First-principles data

We ran r²SCAN on r²SCAN+rVV10 geometries on a Cl atom (bonded to Si; accepting 2 H bonds from N; one of 2 alike) of intact adsorbed SiCl4 on AlN(10-10) fully covered with Al-NH2 and N-H groups (one NH2 per top Al, one H per top N) (coverage 1.08 per nm²) and found that its Bader atomic charge q(Cl) in the electronic ground state is -0.76 e, its Bader charge of Cl with the core hole (hole charge included) is -0.01 e, its ΔN_Bader of the adsorbate (core-hole state minus ground state, overestimates charge transfer) is 0.15 and its range of initial-state Cl 2p3/2 core-level shifts among like atoms (max − min) is 0.13 eV.
We ran BEEF-vdW on rescaled rev-vdW-DF2 geometries on substitutional Ir on the Si site 0.6 Å below the Ni-terminated δ-Ni2Si(100) surface (axes b < a < c) (remark: the same calculation in rev-vdW-DF2 missed its lab check on pure metals) and found that its ΔE_seg (this site minus the equivalent site at 3.5 Å depth) is -0.42 eV.
We ran DFT-r2SCAN on an H atom (of a hydroxyl; nearest O at 1.015 and 1.53 Å; its O has Zn at 2.04 Å (which has 4 O), Zn at 2.14 Å (5 O), In at 2.21 Å (6 O)) at interstitial H (charge -1; as a hydroxyl; nearest metals Zn at 2.3 Å, Zn at 2.5 Å, Zn at 2.7 Å, In at 2.7 Å and In at 2.7 Å) in amorphous indium-zinc oxide (1:3 In:Zn) (remark: such values missed their lab check, which had only other elements; a learned potential made the glass; it may ionize in a larger cell; metals trap two of the electrons, and in HSE06 such forms are almost never as stable as charge +1) and found that its C_Q(²H) is 0.161 MHz and its electric-field-gradient (EFG) asymmetry η is 0.04.
When a Zn atom (bonded to 4 O at 1.92 to 2.13 Å) in amorphous 2:1:2 indium-gallium-zinc oxide (defect-free, quenched sample 7) is calculated with HSE06 on r²SCAN geometries (remark: such values missed their lab check; a learned potential made the glass), the C_Q(⁶⁷Zn) is 27.3 MHz.
We ran r²SCAN on HSE06 geometries on a pair made of the H interstitial and O at the P position (H_i–O_P) in GaP (charge +1, spin 1/2, about Cs symmetry, nucleus: P with 4 Ga at 2.33 to 2.36 Å, 2.33 Å from the atom with the most spin, mean of 2 alike) (remark: this charge is never the stable one; the isotropic part lacks core polarization) and found that its isotropic component of the phosphorus-31 hyperfine tensor is 56.6 MHz and its ³¹P dipolar HFC A_dip (A∥ = A_iso + 2A_dip) is 15.7 MHz.
We ran rev-vdW-DF2 on the reaction Co(CH2CHCH2)(CO)3(g) + 1/6 (CH3)2NNH2(g) → Co(s) + 3/2 CH2CCH2(g) + 3/2 CO2(g) + 1/3 HCN(g) (remark: this method missed its lab check, putting depositions too far uphill) and found that its electronic energy of reaction is 1.49 eV, its free energy change of the reaction at 200 °C, 1 bar of each gas is -0.07 eV, its free energy change of the reaction at 300 °C, 1 bar of each gas is -0.36 eV and its free energy change of the reaction at 400 °C, 1 bar of each gas is -0.65 eV.
We ran DFT-PBEsol on polar orthorhombic (Pca21) ZrO2 with Ba on 3.12% of the cation sites and Ta on 6.25% of the cation sites (stress-free, one quasi-random Zr29Ta2BaO64 cell, uniform polarization reversal with the polar and spacer layers swapping roles) (remark: not checked against measurements) and found that its transition-state energy for polarization switching, relative to the initial polar state is 38.4 meV per formula unit, its energy difference between the reversed and initial states at fixed dopant positions is 0.3 meV per formula unit and its spontaneous polarisation along c, taken as half the switched charge is 54.0 μC/cm².
We ran DFT-r2SCAN on a Zn atom (bonded to 4 O; 2.49 Å from the defect) at interstitial H (charge -1; as a hydroxyl; nearest metals Zn at 2.5 Å, In at 2.5 Å, Zn at 2.5 Å, Zn at 2.6 Å and In at 2.7 Å) in amorphous 2:1:3 indium-gallium-zinc oxide (remark: not checked against measurements; a learned potential made the glass; it may ionize in a larger cell; metals trap two of the electrons, and in HSE06 such forms are almost never as stable as charge +1; without the cell's charged background, about 0.2 eV higher per unit of positive charge; with the core hole its sign may differ) and found that its Zn 1s XPS binding energy shift (initial-state approximation) referenced to the mean of all Zn sites in the defect-free film is -0.05 eV and its Zn 1s binding energy shift in the initial-state approximation, relative to the same atom without the defect is 0.22 eV.
When a dangling bond on a Si atom bonded to three N, with H added, near the interface of Si3N4 on the polar orientations of Al0.25Ga0.75N (1.0 Å into the amorphous Si3N4 from interface 2, the N face, (000-1), of Al0.25Ga0.75N against Si3N4) is calculated with DFT-HSE06 (remark: one site in one model; a lower structure may be missing; the defect moves or rebonds away from this site; not checked against measurements), the H binding energy (positive if bound) relative to interstitial H 5.7 Å into amorphous Si3N4, Fermi level at the CBM of Al0.25Ga0.75N is 0.67 eV.
When an O atom (neighbours Ga at 1.91 Å (which has 4 O), Zn at 2.08 Å (4 O), In at 2.25 Å (5 O), In at 2.31 Å (5 O); 2.26 Å from the defect) at an O vacancy (charge +2; the missing O was bonded to 1 In and 2 Ga; nearest metals In at 2.2 Å, Ga at 2.2 Å, Ga at 2.3 Å, In at 3.4 Å and Zn at 3.4 Å) in amorphous 2:3:1 indium-gallium-zinc oxide is calculated with r²SCAN with half a core hole (remark: such values missed their lab check; a learned potential made the glass), the O K-edge XANES onset shift (same atom, with defect minus without) is 0.23 eV and the O K-edge absorption centroid shift relative to the same atom without the defect is -0.54 eV.
We ran DFT-PBEsol on TaN (P-6m2) (WC-type structure, in shear on (11-20) along [0001], other stresses relaxed) (remark: the same calculation in r2SCAN missed its lab check; in r2SCAN an instability sets in before the peak) and found that its τ_ideal (true shear stress, first peak) is 36.7 GPa.
When the gas-phase ligand exchange Al(CH3CH(CH3)O)(CH3)2 + GeH4 → AlH(CH3)2 + GeH3OCH(CH3)2 is calculated with r²SCAN-D4//ωB97X-D3(BJ) (remark: not checked against measurements), the enthalpy of reaction at 298 K is 125.2 kJ mol⁻¹.
We ran LAK ΔSCF on r²SCAN geometries on the nearest metal to an H on metal at an O vacancy holding one H (charge -1; with two electrons trapped on metals) in amorphous 1:3:2 indium-gallium-zinc oxide (remark: not checked against measurements; a learned potential made the glass; some sites may ionize in a larger cell; some sites include a lasting rearrangement of the glass; most sites are probably less stable than at charge +1) and found that its 1σ spread of the Ga 2p core-level binding-energy shift over 15 sites where that atom is Ga is 0.21 eV.
We ran DFT-HSE06 on O_i at the SiO2/Al0.25Ga0.75N interface for both polarities of Al0.25Ga0.75N (0.5 Å into the amorphous SiO2 from interface 2, the N face, (000-1), of Al0.25Ga0.75N against SiO2, bonded to 2 Si at charge 0, bonded to 1 Ga + 1 Si at charge -2) (remark: one site in one model; the defect moves or rebonds away from this site) and found that its net spin moment, q = 0 is 0.00 μB, its shortest bond length of the O atom, to Si, charge state 0 is 1.601 Å and its IAO-based partial atomic charge on O at total charge 0 is -0.90 e.
We ran r²SCAN-D4/SMD//B3LYP-D4 on the solution-phase hydrolysis, assisted by acetic acid, of the Si-N bond of Si(NHSiH3)2(OH)-NHSiH3 as a cluster model of silicon nitride (3 further explicit waters, etchant at 1 mol/L, an alternative to the lowest path found, associative path) (remark: this method missed its lab check; ωB97M-V's Si-N barriers are far below those from measured etch rates) and found that its free energy of activation ΔG_act (25 °C, max. rise from reactants or any prior minimum) is 58.4 kJ mol⁻¹.
When the reaction Ru(CH2CHCHCH2)(PhEt)* → Ru(PhEt)* + CH2CHCHCH2* on Ru(0001) precovered with 1.3 PhEt per nm² (1.59 nm² cell, PhEt: ethylbenzene) is calculated with RPBE//rev-vdW-DF2 (remark: an adsorbate's ring lies on the surface, and has nearly left its metal; the barrier may be far too high, as the path may not begin at the reactant's lowest pose; DFT didn't follow the whole path; the reactant is unbound in this method, so this means little), the transition-state energy relative to the adsorbed reactant is 1.00 eV.
We ran rev-vdW-DF2//r²SCAN+rVV10 on the etch step (*N)2(*NH)Si(SH) + HF(g) + H2O(g) → (*N)2(*NH)SiF + H2O(g) + H2S(g) (HF replacing SH, with H2O as the proton's relay) on β-phase Si3N4 (0001) surface functionalized with NH2 at 6.0 groups/nm² and NH at 6.0 groups/nm² (1.50 nm² cell) (remark: r2SCAN+rVV10 missed its lab check on barriers; a barrierless path may exist; a higher saddle may lie on the way) and found that its reaction barrier measured from the adsorbed initial state is 1.87 eV.
When a pair made of a vacant O site and Sr at the Hf position (Vac_O–Sr_Hf) in polar orthorhombic HfO2 (Pca21) (charge +1, spin 1/2, on the O site with 3 Hf at a mean 2.10 Å, about C1 symmetry, nucleus: Hf with 7 O at 2.07 to 2.23 Å, 2.07 Å from the atom with the most spin) is calculated with r²SCAN on HSE06 geometries (remark: this charge is never the stable one; the electron may be partly the host's own; the isotropic part lacks core polarization), the Hf-177 isotropic HFCC is -12.7 MHz and the ¹⁷⁷Hf anisotropic hyperfine parameter b (A∥ = a + 2b) is -0.63 MHz.
When SiF4 on hydroxylated wurtzite-phase ZnO(0001) carrying 5.6 μ-OH groups per nm² (coverage 0.92 per nm², intact) is calculated with ωB97M-V//r²SCAN+rVV10 (remark: not checked against measurements; the slab has an unscreened polarization field; a bond of the surface opens), the ΔE_ads (negative means binding) is -1.86 eV.
When an initially bare α-Al2O3(1-102) slab carrying 12.3 adsorbed HF per nm² (1.22 nm² cell) is calculated with r²SCAN+rVV10 (remark: a rebuilt layer, which a real surface needn't reach; from a provisional projection), the average ICOHP of the H-O bonds for added H coordinated to 1 O is -8.99 eV and the ⟨ICOBI⟩(H–O), added H, CN_O = 1 is 0.72.
We ran HSE06 on r²SCAN geometries on an O atom (bonded to 1 In, 2 Ga and 1 Zn at 1.86 to 2.33 Å) in amorphous 1:1:2 indium-gallium-zinc oxide (defect-free, quenched sample 7) (remark: such values missed their lab check; a learned potential made the glass) and found that its ¹⁷O QCC (C_Q) is 3.21 MHz.
When the recoil ejection of F from the surface of H-terminated Si(110) (initially one H per surface Si) with 7.2 H atoms per nm² replaced by F (kick along the outward normal to the F atom, which has 1 F-Si bond to the surface and lies 0.03 Å below the highest atom, 1.25 nm² cell at 0 K) is calculated with r²SCAN molecular dynamics (remark: this method missed its lab check on differences between elements' cohesive energies), the recoil energy at the ejection threshold is 7.10 eV and the recoil threshold energy normalised by the frozen-atom removal energy is 1.25.
We ran r²SCAN+rVV10 on MeOH adsorbed on fluorinated hexagonal La2O3(0001), with 15.0 F per nm² (coverage 0.83 per nm², intact) (remark: one of several forms of this termination; the surface is metastable, as it has a lower form; a bond of the surface opens) and found that its surface distortion energy is 0.80 eV, its E_def(adsorbate) is 0.04 eV, its interaction term of the adsorption energy, with adsorbate and surface in their deformed geometries is -1.74 eV, its change in nonlocal dispersion energy on adsorption is -0.17 eV, its change in zero-point energy upon adsorption is 0.08 eV and its largest harmonic wavenumber of the adsorbed species is 3330 cm^-1.
We ran rev-vdW-DF2 on the transition state for diffusion of F into the Si/Ti-terminated Ti5Si3(0001) surface (the most weakly bound atom of an adsorbed layer of 10.4 F atoms/nm² (5 per cell), with the others left on the surface, between its most stable site up to 2.15 Å deep and that 2.15 to 4.3 Å deep) and found that its maximum host displacement Δr_max due to all F atoms in the cell is 0.58 Å and its E_strain of the host lattice (whole cell, due to all F atoms) is 2.34 eV.